| Compound | Case | Theory | Remark | Result |
|---|---|---|---|---|
| adsorbed CH3C(CH2)NCHCHNC(CH3)CH3 on Al-terminated NiAl(100) | - | rev-vdW-DF2 | this method missed its lab check | formation energy taking CH4(g), NH3(g) and H2(g) as reference states 4.88 eV |
| K interstitial close to the Si(001)/Si4O5N2 interface | 0.3 Å into the Si from interface 2, bonded to 1 H + 2 N + 6 O at charge +1, bonded to 1 H + 2 N + 2 O + 2 Si at charge -1, Fermi level at the VBM of Si, against bcc K | HSE06 | one site in one model; includes a wider rearrangement of the stack; a hybrid's energy for a metal is a doubtful reference; not checked against measurements | defect formation energy in charge state 0 3.24 eV; defect formation energy in charge state -1 4.33 eV |
| atomic H adsorbed on Al-terminated θ-CuAl2(001) precovered with 16.4 H per nm² | 1.83 nm² cell | optB88-vdW//rev-vdW-DF2 | the same calculation in rev-vdW-DF2 missed its lab check on clean surfaces; the surface itself rearranges; may include a further rebuilding of the surface | formation energy relative to H2(g) -0.12 eV |
| Al(CH3)2 adsorbed on Al-terminated RuAl(100) precovered with 1.9 chd per nm² | 1.61 nm² cell, chd: 1,3-cyclohexadiene | optB88-vdW//rev-vdW-DF2 | the same calculation in rev-vdW-DF2 missed its lab check on clean surfaces; the program warned about an electronic state | formation energy with Al(s), CH4(g) and H2(g) as reference states 0.43 eV |
| CHCH2NH2 adsorbed on Co/Si-terminated CoSi2(110) | - | rev-vdW-DF2 | this method missed its lab check | formation energy taking CH4(g), NH3(g) and H2(g) as reference states 0.99 eV |
| interstitial oxygen near the interface between amorphous HfO2 and the underlying amorphous InGa3Zn2O8 | a-HfO2, 3.4 Å from interface 2, bonding 2 Hf + 1 O (charge +2) / 3 Hf (charge -2), E_F = E_v of a-InGa3Zn2O8, vs. the O2 molecule | HSE06 | one site in one model; not converged with the cell's size; not checked against measurements | defect formation energy in charge state +2 -1.22 eV |
| interstitial oxygen near the interface between amorphous Al2O3 and the underlying amorphous In3GaZn2O8 | a-Al2O3, 5.0 Å from interface 2, bonding 2 Al + 1 O (charge 0) / 3 Al (charge -2), E_F = E_v of a-In3GaZn2O8, vs. the O2 molecule | HISS | one site in one model; its depth differs with its charge; not checked against measurements | defect formation energy in charge state -1 3.80 eV; defect formation energy in charge state -2 5.06 eV |
| Ga on Si's site near the interface of SiO2 on the polar faces of Al0.25Ga0.75N | 2.3 Å into the amorphous SiO2 from interface 1, the metal face, (0001), of Al0.25Ga0.75N against SiO2, at a site bonded to 4 O, Fermi level at the VBM of Al0.25Ga0.75N, against α-Ga and Si | HISS | one site in one model; includes a wider rearrangement of the stack; a hybrid's energy for a metal is a doubtful reference; not checked against measurements | defect formation energy in charge state 0 5.69 eV |
| vacant oxygen site near the boundary between amorphous SiO2 and the (010) face of β-phase Ga2O3 | 3.7 Å into the β-Ga2O3 from interface 1, at a site bonded to 3 Ga, Fermi level at the VBM of β-Ga2O3, against O2 molecules | HSE06 | one site in one model; not checked against measurements | defect formation energy in charge state +2 -1.52 eV; defect formation energy in charge state +1 1.82 eV; defect formation energy in charge state 0 4.64 eV |
| H interstitial close to the Ge(001)/GeO2 interface | 5.0 Å into the amorphous GeO2 from interface 1, bonded to 1 O at charge +1, bonded to 1 O at charge -1, Fermi level at the VBM of Ge, against H2 molecules | HISS | one site in one model; the H stays a proton, with its electrons on the stack's own atoms; not converged with the cell's size; not checked against measurements | defect formation energy in charge state 0 0.37 eV |
| interstitial hydrogen near the interface between amorphous La2O3 and the underlying amorphous HfO2 | 2.6 Å into a-HfO2 from interface 1, q = +1: 1 O neighbors, q = -1: 1 Hf + 2 La neighbors, E_F = E_VBM(a-La2O3), H2 molecule reference | HISS | one site in one model; not converged with the cell's size; not checked against measurements | defect formation energy in charge state +1 -3.01 eV |
| amorphous indium titanium oxide (In:Ti = 5:1 in atomic ratio) with interstitial hydrogen | average over sites, Fermi energy at the conduction band bottom, with respect to ½H2 | HSE06 (relaxed in HSE06) | a learned potential made the glass; not checked against measurements; single trapped electrons weren't searched, and may be lower in hybrids | formation energy in charge state +1 -0.70 eV; defect formation energy for q = -1, with only the hydride counted at q = -1 1.07 eV |
| a Ga vacancy near the interface of Al2O3 on As-terminated In0.5Ga0.5As(001) | 5.4 Å into the In0.5Ga0.5As from interface 2, the lower As-terminated (001) face of In0.5Ga0.5As against Al2O3, at a site bonded to 4 As, Fermi level at the VBM of In0.5Ga0.5As, against α-Ga | HISS | one site in one model; the defect moves or rebonds away from this site; includes a wider rearrangement of the stack; a hybrid's energy for a metal is a doubtful reference; not checked against measurements | defect formation energy in charge state 0 3.41 eV; defect formation energy in charge state -1 3.77 eV |
| atomic O adsorbed on Si/Ti-terminated C54-TiSi2(131) (axes a < b < c) | - | rev-vdW-DF2 | this method missed its lab check | formation energy relative to H2O(g) and H2(g) -1.90 eV |
| substitutional N on an O site near the amorphous Al2O3/amorphous InGaZnO4 interface | 1.4 Å into the amorphous Al2O3 from interface 2, at a site bonded to 3 Al, Fermi level at the VBM of amorphous InGaZnO4, against N2 molecules and O2 molecules | HISS | one site in one model; not converged with the cell's size; not checked against measurements | defect formation energy in charge state +2 2.67 eV |
| CH2 adsorbed on Si-terminated IrSi(011) (axes b < a < c) precovered with 7.6 Si per nm² | 1.57 nm² cell | r2SCAN+rVV10//rev-vdW-DF2 | the same calculation in rev-vdW-DF2 missed its lab check on clean surfaces | formation energy relative to CH4(g) and H2(g) -0.31 eV; change in adsorption energy relative to the clean surface (positive = weaker binding) -0.91 eV |